DFT results

crystal; space group; functional; result; lab value
MgZn2Be2Te5; C2; r²SCAN+rVV10; "D_calc 5.06 g/cc; formation energy ΔEcp relative to the most competing phases 24 meV atom⁻¹; E_coh 3.13 eV/atom"; -
HfAl2Se5; R3m; r²SCAN+rVV10; "D_calc 5.47 g/cc; formation energy ΔEcp relative to the most competing phases 17 meV atom⁻¹; E_coh 4.65 eV/atom"; -
chalcopyrite ZnGeSb2; I-42d; r²SCAN+rVV10; "D_calc 5.64 g/cc; formation energy ΔEcp relative to the most competing phases 14 meV atom⁻¹; E_coh 2.85 eV/atom"; -
Th2SrH6; P-3m1; r2SCAN; "D_calc 7.17 g/cc; formation energy ΔEcp relative to the most competing phases -5 meV atom⁻¹; E_coh 3.68 eV/atom; D(EF) 0.22 per eV per atom"; -
CrAl3; I4/mmm; r2SCAN; "D_calc 3.75 g/cc; E_coh 3.77 eV/atom; D(EF) 0.271 per eV per atom"; -
BiW; Cmce; r²SCAN+rVV10; "D_calc 13.37 g/cc; formation energy ΔEcp relative to the most competing phases 78 meV atom⁻¹; E_coh 5.39 eV/atom; D(EF) 0.31 per eV per atom"; -
BaFePdAs2; P3m1; r2SCAN; "D_calc 6.45 g/cc; formation energy ΔEcp relative to the most competing phases 137 meV atom⁻¹; E_coh 3.94 eV/atom; D(EF) 0.37 per eV per atom"; -
AlN; -; r2SCAN; "D_calc 3.27 g/cc; E_coh 5.82 eV/atom"; density 3.3 g/cm³ (wurtzite, 298 K), cohesive energy 267.8 kcal/mol
AlSiNSeF2; Cmcm; r²SCAN+rVV10; "D_calc 3.69 g/cc; formation energy ΔEcp relative to the most competing phases 322 meV atom⁻¹; E_coh 4.98 eV/atom; D(EF) 0.08 per eV per atom"; -
MoCu3O6; P-1; r2SCAN; "D_calc 5.69 g/cc; formation energy ΔEcp relative to the most competing phases 18 meV atom⁻¹; E_coh 4.72 eV/atom"; -
CaFeIn; Cmmm; r2SCAN; "D_calc 4.98 g/cc; formation energy ΔEcp relative to the most competing phases 108 meV atom⁻¹; E_coh 3.33 eV/atom; D(EF) 0.47 per eV per atom"; -
Ga2Zn2O5; Cmc2_1; r2SCAN; "D_calc 6.18 g/cc; formation energy ΔEcp relative to the most competing phases 47 meV atom⁻¹; E_coh 4.42 eV/atom"; -
Pt2Ir3P2; P4/nmm; r²SCAN+rVV10; "D_calc 16.42 g/cc; E_coh 6.40 eV/atom; D(EF) 0.295 per eV per atom"; -
NiGaTe2; P3m1; r²SCAN+rVV10; "D_calc 6.39 g/cc; formation energy ΔEcp relative to the most competing phases 32 meV atom⁻¹; E_coh 3.54 eV/atom; D(EF) 0.27 per eV per atom"; -
Pb2Ni3MnTi4Sb2; Cmm2; PBEsol; "D_calc 8.60 g/cc; D(EF) 0.30 per eV per atom"; -
BaSbS3; P2_1/c; vdW-DF-cx; "D_calc 4.48 g/cc; D(EF) 0.18 per eV per atom"; -
MoCu2Te5; P2; r²SCAN+rVV10; "D_calc 5.94 g/cc; formation energy ΔEcp relative to the most competing phases 71 meV atom⁻¹; E_coh 3.43 eV/atom"; -
Cd3Cu7Ni5Sc3; P3m1; r2SCAN; "D_calc 8.09 g/cc; formation energy ΔEcp relative to the most competing phases 4 meV atom⁻¹; E_coh 3.93 eV/atom; D(EF) 0.61 per eV per atom"; -
RhGa2CuS5; Cm; r²SCAN+rVV10; "D_calc 4.55 g/cc; formation energy ΔEcp relative to the most competing phases -3 meV atom⁻¹; E_coh 4.22 eV/atom"; -
Al2Mn3CrB4; Pmm2; r2SCAN; "D_calc 5.51 g/cc; formation energy ΔEcp relative to the most competing phases 18 meV atom⁻¹; E_coh 4.89 eV/atom; D(EF) 0.35 per eV per atom"; -
GaCdAsO; R3; r²SCAN+rVV10; "D_calc 5.98 g/cc; formation energy ΔEcp relative to the most competing phases 55 meV atom⁻¹; E_coh 3.54 eV/atom"; -
InZn2AgSe4; P3m1; r²SCAN+rVV10; "D_calc 6.18 g/cc; formation energy ΔEcp relative to the most competing phases 35 meV atom⁻¹; E_coh 3.13 eV/atom"; -
wurtzite CoO; P6_3mc; r²SCAN+U+rVV10; D_calc 5.26 g/cc; CoO (Fm-3m): density 6.46 g/cm³
V3AlN4; P6_3/mmc; r2SCAN; "D_calc 5.83 g/cc; formation energy ΔEcp relative to the most competing phases 67 meV atom⁻¹; E_coh 5.95 eV/atom; D(EF) 0.08 per eV per atom"; -
PdScB; Pmmm; r2SCAN; "D_calc 6.71 g/cc; formation energy ΔEcp relative to the most competing phases 72 meV atom⁻¹; E_coh 5.61 eV/atom; D(EF) 0.37 per eV per atom"; -
TiTaCr; Cmcm; r2SCAN; "D_calc 9.90 g/cc; formation energy ΔEcp relative to the most competing phases 70 meV atom⁻¹; E_coh 5.31 eV/atom; D(EF) 0.53 per eV per atom"; -
Ru2FeThB2; P-6m2; r2SCAN; "D_calc 9.15 g/cc; formation energy ΔEcp relative to the most competing phases 659 meV atom⁻¹; E_coh 5.81 eV/atom; D(EF) 0.65 per eV per atom"; -
MoCrSc2N4; Cc; r²SCAN+U; D_calc 5.75 g/cc; -
ZrSc2Y2P3; Cmcm; r²SCAN+rVV10; "D_calc 4.82 g/cc; formation energy ΔEcp relative to the most competing phases 108 meV atom⁻¹; E_coh 5.51 eV/atom; D(EF) 0.50 per eV per atom"; -
Ti2Zn3N4; R3m; r2SCAN; "D_calc 5.32 g/cc; formation energy ΔEcp relative to the most competing phases 196 meV atom⁻¹; E_coh 4.41 eV/atom; D(EF) 0.09 per eV per atom"; -
Zr3AlN5; C2/m; r2SCAN; "D_calc 5.36 g/cc; formation energy ΔEcp relative to the most competing phases 38 meV atom⁻¹; E_coh 6.69 eV/atom"; -
NiLi2Si2; P-3m1; r2SCAN; "D_calc 2.99 g/cc; formation energy ΔEcp relative to the most competing phases 45 meV atom⁻¹; D(EF) 0.16 per eV per atom"; -